Calculated properties

Task: estimate the r2SCAN on r2SCAN+rVV10 geometries result for a C atom (in C4H10O3P; bonded to 2 H, C and P) of reacted BuPO3H2 (split into C4H10O3P (on Hf) and H (on O)) on amorphous HfO2 with 6.7 OH per nm² (coverage 0.42 per nm²) (remark: one small patch, and a learned potential made the glass; other products may be lower).
Answer: ground-state partial charge on C from Bader analysis -0.65 e, Bader charge of C with the core hole (hole charge included) -1.37 e and increase in the adsorbate's Bader electron population with the core hole (an overestimate of the charge transfer) 0.12